Calculated properties

Crystal & Space group & Method & Result \\
\hline
Ca2Pt2In & No. 71 & DFT (r2SCAN) & field gradient Vzz (Pt) 29.6 ×10²¹ V/m²; field gradient's asymmetry (Pt) 0.92 \\
Hf5Ga3 & P63/mcm & DFT (r2SCAN) & Curie Weiss temperature 78 K \\
monoclinic SnNb2O6(100) deposited on orthorhombic Si2N2O(100) & - & r²SCAN+rVV10 & work of separation 1.08 J/m²; interface dipole 0.41 eV \\
orthorhombic BaCl2(001) deposited on cubic InSb(111)A & - & r²SCAN+rVV10 & interface dipole -0.53 eV \\